ZnCoPuO6 (space group P-31c) | r2SCAN+U | energy above hull (E_hull) 123 meV atom⁻¹ | crystal density 7.83 g/cm3 | energy of formation including the spin-orbit interaction -1.925 eV atom⁻¹
La2 Pt3 Zn6 (space group P-62m) | r2SCAN meta-GGA | average La Bader charge 1.65 e | average Pt Bader charge -1.38 e | average Zn Bader charge 0.14 e
Cd3SeS2 (space group Fdd2) | r2SCAN+rVV10 | Cd 4d electron count per atom (filled states) 10 | VBM-referenced center of mass of the occupied Cd 4d partial DOS -7.68 eV | Se 4p electron count per atom (filled states) 5.2 | VBM-referenced center of mass of the occupied Se 4p partial DOS -1.79 eV | S 3p electron count per atom (filled states) 5.2 | VBM-referenced center of mass of the occupied S 3p partial DOS -2.17 eV
O8 Si1 Sn6 (space group P6_3mc) | r2SCAN meta-GGA | crystal density 5.24 g/cm3
Co3 Cu1 Ge4 La2 (space group P-4m2) | r2SCAN meta-GGA | absolute value of eQV_zz/h at the copper nucleus 1.93 MHz | position of the highest-frequency peak in the copper NQR spectrum 0.963 MHz
Ga1 Rh3 (space group Imm2) | r2SCAN meta-GGA | calculated bandgap 0.0 eV
Fe4 O11 Sr4 (space group Cmmm) | r2SCAN+U | electron DOS effective mass 2.1 m₀ | effective density of states at the conduction band edge at 300 K 7.9e+19 cm⁻³ | energy separation to the next conduction band of the same spin 0.00 eV | hole eff. mass 0.87 m₀ | hole density-of-states effective mass 1.3 m₀ | VB effective density of states at 300 K 3.6e+19 cm⁻³
C24H26Cl14N4Si (space group C2/m) | r2SCAN+rVV10 | N 2p electron count per atom (filled states) 3.6 | VBM-referenced center of mass of the occupied N 2p partial DOS -5.61 eV | H 1s electron count per atom (filled states) 0.7 | VBM-referenced center of mass of the occupied H 1s partial DOS -5.77 eV | Si 3p electron count per atom (filled states) 1.9 | VBM-referenced center of mass of the occupied Si 3p partial DOS -4.18 eV